POCl2F [P2_1/c] by r²SCAN+rVV10 -> atomic volume 20.8 Å³ per atom